Compound & System & Method & Remark & Segregation energy relative to the same defect in bulk RuAl (negative = favourable) [eV] \\
\hline
vacancy-mediated diffusion of substitutional Cu paired with a vacancy on the Ru sublattice along the Σ3 (112)[1$\bar{1}$0] symmetric tilt boundary of CsCl-type RuAl & - & RPBE & not checked against measurements & -0.33 \\
diffusion of the interstitial H along the coincidence interface of RuAl(110) with N-terminated TiN(111) & 13:21 heterointerface supercell, azimuthal angle 11.3°, misfit strain of 1.7% and -1.2% accommodated in TiN & RPBE & the same calculation in r2SCAN missed its lab check; an idealized interface & -0.24 \\